Al6MoO16Sr4 (I-4m2, No. 119), hole transport by HSE06 + spin-orbit coupling => Seebeck coefficient (1e+18 cm⁻³ doping, 600 K) 659 μV K⁻¹, Seebeck coefficient (1e+19 cm⁻³ doping, 600 K) 461 μV K⁻¹, Seebeck coefficient (1e+20 cm⁻³ doping, 600 K) 266 μV K⁻¹, Seebeck coefficient (1e+21 cm⁻³ doping, 600 K) 93 μV K⁻¹
BiCsO2 (C2/c, No. 15), hole transport by HSE06 + spin-orbit coupling => Seebeck coefficient (1e+18 cm⁻³ doping, 600 K) 754 μV K⁻¹, Seebeck coefficient (1e+19 cm⁻³ doping, 600 K) 555 μV K⁻¹, Seebeck coefficient (1e+20 cm⁻³ doping, 600 K) 358 μV K⁻¹, Seebeck coefficient (1e+21 cm⁻³ doping, 600 K) 165 μV K⁻¹
MgMo2O7 (P21), electrons by r²SCAN + spin-orbit coupling (remark: The electrons are so heavy that they may hop rather than move in bands, which the calculation assumes) => Seebeck coefficient (1e+18 cm⁻³ doping, 600 K) -785 μV K⁻¹, Seebeck coefficient (1e+19 cm⁻³ doping, 600 K) -587 μV K⁻¹, Seebeck coefficient (1e+20 cm⁻³ doping, 600 K) -388 μV K⁻¹, Seebeck coefficient (1e+21 cm⁻³ doping, 600 K) -192 μV K⁻¹
HfO8P2Sn (C2/m, No. 12), hole transport by HSE06 + spin-orbit coupling => Seebeck coefficient (1e+18 cm⁻³ doping, 600 K) 722 μV K⁻¹, Seebeck coefficient (1e+19 cm⁻³ doping, 600 K) 524 μV K⁻¹, Seebeck coefficient (1e+20 cm⁻³ doping, 600 K) 328 μV K⁻¹, Seebeck coefficient (1e+21 cm⁻³ doping, 600 K) 144 μV K⁻¹
BaMgO2 (P4/nmm, No. 129), hole transport by r²SCAN + spin-orbit coupling => Seebeck coefficient (1e+18 cm⁻³ doping, 600 K) 830 μV K⁻¹, Seebeck coefficient (1e+19 cm⁻³ doping, 600 K) 631 μV K⁻¹, Seebeck coefficient (1e+20 cm⁻³ doping, 600 K) 433 μV K⁻¹, Seebeck coefficient (1e+21 cm⁻³ doping, 600 K) 234 μV K⁻¹
barium thiosilicate (Ba2SiS4) (Pnma, No. 62), hole transport by r²SCAN + spin-orbit coupling => Seebeck coefficient (1e+18 cm⁻³ doping, 600 K) 743 μV K⁻¹, Seebeck coefficient (1e+19 cm⁻³ doping, 600 K) 545 μV K⁻¹, Seebeck coefficient (1e+20 cm⁻³ doping, 600 K) 347 μV K⁻¹, Seebeck coefficient (1e+21 cm⁻³ doping, 600 K) 151 μV K⁻¹
MgNaSb (P4/nmm, No. 129), conduction electrons by HSE06 + spin-orbit coupling => Seebeck coefficient (1e+18 cm⁻³ doping, 600 K) -592 μV K⁻¹, Seebeck coefficient (1e+19 cm⁻³ doping, 600 K) -394 μV K⁻¹, Seebeck coefficient (1e+20 cm⁻³ doping, 600 K) -206 μV K⁻¹, Seebeck coefficient (1e+21 cm⁻³ doping, 600 K) -70 μV K⁻¹
alpha-neodymium metaborate, hole transport by r²SCAN + spin-orbit coupling => Seebeck coefficient (1e+18 cm⁻³ doping, 600 K) 756 μV K⁻¹, Seebeck coefficient (1e+19 cm⁻³ doping, 600 K) 558 μV K⁻¹, Seebeck coefficient (1e+20 cm⁻³ doping, 600 K) 361 μV K⁻¹, Seebeck coefficient (1e+21 cm⁻³ doping, 600 K) 172 μV K⁻¹